First-principles data

| formula | case | functional | remark | result |
|---|---|---|---|---|
| trimethylchlorosilane adsorbed on clean ZrN(100) | not dissociated, surface concentration 0.73E14 cm-2 | rev-vdW-DF2 | the program warned about an electronic state; at best metastable, as a reacted form is lower in r2SCAN+rVV10 | min. d(Cl–Zr), adsorbate Cl to surface Zr 2.89 angstrom |
| SiMe3Cl adsorbed on bare monoclinic ZrO2(001) | not dissociated, surface concentration 0.93E14 cm-2 | r²SCAN+rVV10 | the surface is metastable, as it has a lower form; at best metastable, as a reacted form is lower in r2SCAN+rVV10; a bond of the surface opens | min. d(Cl–Zr), adsorbate Cl to surface Zr 2.68 angstrom; largest change in d(Si–Cl) from the free to the adsorbed molecule 0.097 angstrom; largest change in d(Si–C) from the free to the adsorbed molecule -0.018 angstrom |